DFT results

Task: estimate the ωB97M-V//ωB97X-D3(BJ) result for the gas-phase abstraction Ni(tmeda)Cl2 + CH3 → Ni(tmeda)Cl + CH3Cl (tmeda: tetramethylethylenediamine) (remark: this method missed its lab check on activation energies; spin-contaminated; a far lower saddle may exist).
Answer: activation enthalpy ΔH‡ at 298 K for the doublet pathway from isolated reactants 66.8 kJ/mol

Task: estimate the ωB97M-V//ωB97X-D3(BJ) result for MoOF$_4$ + SiH$_2$Cl$_2$ → MoH(O)F$_3$ + SiHCl$_2$F (gas-phase ligand exchange) (remark: not checked against measurements).
Answer: singlet TS enthalpy relative to isolated reactants (T = 298 K) 71.6 kJ/mol